First-principles data

Compound	Case	Method	Remark	Result
beta-Si3N4	interstitial Ti atom, charge 0, spin 1, about Ci symmetry, nucleus: Si with 4 N at 1.73 to 1.74 Å, 3.47 Å from the atom with the most spin, mean of 2 alike, the higher in isotropic coupling's size of 2 such	r²SCAN on HSE06 geometries	this charge is never the stable one; the isotropic part lacks core polarization	²⁹Si isotropic hyperfine coupling constant -13.1 MHz; ²⁹Si anisotropic hyperfine parameter b (with A∥ = a + 2b) -0.44 MHz
the reaction Ru(tmm)* → Ru(CH2C(CH)CH2)* + H* on Ru/Si-terminated CsCl-type RuSi(110)	tmm: trimethylenemethane	rev-vdW-DF2	this method missed its lab check	activation barrier relative to the adsorbed reactant 1.05 eV
L12 ScAl3	Be substituting for Sc	RPBE	not checked against measurements	Ω_rel -4.5 Å³; biaxial strain coefficient of the defect formation energy ((001) plane, tensile positive), lowest value over all orientations 31 meV/%; largest (most positive or least negative) strain derivative of the formation energy among defect orientations, (001) biaxial tension 47 meV/%; strain sensitivity of the defect formation energy under [100] uniaxial tensile stress, signed minimum over orientations 6 meV/%; dE_f/dε for uniaxial stress ∥ [100] (ε > 0 in tension, max. over orientations) 19 meV/%
(3 NH2 + 1 NH3) per 4 top Al atoms on AlN(0001)	reaction N-H* + Ru(C6H6)(chd) → N-Ru(C6H6)(chd·H)* (Ru(C6H6)(chd) = (benzene)(1,3-cyclohexadiene)ruthenium), 1.00 nm² supercell, gas pressure 10 Pa	transition-state theory on HSE06-D3(BJ)//r²SCAN+rVV10	r2SCAN+rVV10 missed its lab check on sticking probabilities; a lower path may exist; the polar slab has an unscreened field	log10 of the surface reaction rate constant relative to the adsorbed state, k in s⁻¹, T = 250 °C -10.9
amorphous TiO2	one H2 molecule, at one cell's bottleneck, in a ring of 5 Ti and 5 O atoms, centred 1.83 Å from the nearest atom of the undisturbed glass, closest contact H to O 1.97 Å	r²SCAN on r²SCAN+rVV10 geometries	not checked against measurements; a learned potential made the glass; for the intact gas, which may also react with the glass	percolation barrier for permeation through the glass, measured from the free gas 1.69 eV; ETS − E_min for diffusion (TS: highest point of the easiest path through the glass, min: lowest-energy site) 1.37 eV
pseudomorphic Rh/Ta(100)	θ = 1 ML	r²SCAN+rVV10	-	Φ 4.30 eV; shortest distance between the first layer and substrate Ta atoms 2.63 Å; first-layer Bader charge per atom -1.01 e; unsigned Hirshfeld spin moment per atom in the outermost layer 0.00 μB; εd − EF (top layer) -1.99 eV
CH3C(O)CHC(O)CHO* → CH3C(O)CHC(O)CO* + H* on Cu(111)	-	harmonic transition-state theory on rev-vdW-DF2	this method missed its lab check on barriers	log10 k_fwd (s⁻¹) at 200 °C 6.1; log10 k_fwd (s⁻¹) at 300 °C 7.5; log10 k_fwd (s⁻¹) at 400 °C 8.5; common logarithm of the rate constant of the back reaction in s⁻¹ per site, at 300 °C and unit coverages 9.6
V_O near the a-Al2O3/a-InGaZnO4 interface	0.7 angstroms inside the InGaZnO4 (amorphous) from interface 2	TASK	one site in one model; one charge is only metastable; the glass itself may hold the carrier; a lower structure may be missing; the same calculation in HSE06 missed its lab check	ε(+2/+1) − E_VBM, a-InGaZnO4 3.36 eV
Ta single atom on suspended monolayer h-BN with a single V_N defect	adatom arriving from the upper side, at its relaxed position	r²SCAN+rVV10	this method missed its lab check	z coordinate relative to the sheet's mid-plane 1.82 Å
CNH* ⟶ CN* + H* at the Ni-terminated (100) facet of δ-phase Ni2Si (lattice constants b < a < c)	-	r²SCAN+rVV10//rev-vdW-DF2	not checked against measurements	ΔEr (each adsorbed species calculated separately) -0.14 eV
wurtzite AlN with Ca on 25% of the cation sites and Si on 25% of the cation sites	stress-free, one quasi-random Al24Ca12Si12N48 cell	r²SCAN+rVV10	-	longitudinal sound velocity v33^D 9.21 km/s
isolated neutral Hg–Hg diatomic system	lowest electronic state found, relative to the separated-atom limit	scalar-relativistic MP2	not checked against measurements	interaction energy ΔE_int at 1.4 Å 75.53 eV; interaction energy ΔE_int at 1.5 Å 50.31 eV; interaction energy ΔE_int at 1.6 Å 33.18 eV; interaction energy ΔE_int at 1.8 Å 14.22 eV; interaction energy ΔE_int at 2 Å 5.986 eV; interaction energy ΔE_int at 2.2 Å 2.447 eV
amorphous 5:1:6 indium-gallium-zinc oxide	Zn atom (neighbours O at 1.90, 1.93 and 1.99 Å; H at 1.72 Å; nearest metal Zn at 3.17 Å; 1.72 Å from the defect) at interstitial H (charge 0; as H on metal; nearest metals Zn at 1.7 Å, Zn at 1.8 Å, Ga at 2.9 Å, In at 3.0 Å and Zn at 3.1 Å)	HSE06 on r²SCAN geometries	a learned potential made the glass; the structure isn't a minimum in HSE06; this form is never the stable one in HSE06	local s spin magnetization inside the PAW sphere -0.011 electrons; p component of the local spin magnetization in the PAW sphere 0.024 electrons; d component of the site-projected spin magnetisation (PAW sphere) 0.055 electrons
bond cleavage in CNH2* yielding CNH* + H* on ε-TaN(10-11) terminated by N atoms	-	harmonic transition-state theory on r²SCAN+rVV10//rev-vdW-DF2	the same calculation in rev-vdW-DF2 missed its lab check on barriers	log10 k_fwd (s⁻¹) at 200 °C 2.5; log10 k_fwd (s⁻¹) at 300 °C 4.3; log10 k_fwd (s⁻¹) at 400 °C 5.6; common logarithm of the rate constant of the back reaction in s⁻¹ per site, at 300 °C and unit coverages -4.5
gas-phase reaction SnBr4 + HF → SnFBr3 + HBr	-	ωB97M(2)//PBE0-D3(BJ)	not checked against measurements; the barrier from the reactants' complex may be much higher	one-step activation enthalpy at 298 K relative to the separated reactants 78.9 kJ/mol
5-layer stack of WSe2 in AbA CaC AbA BcB CbC stacking	anion positions in capital letters, lowest atomic plane first	HSE06 on r²SCAN+rVV10 geometries	not checked against measurements	computed Eg 1.63 eV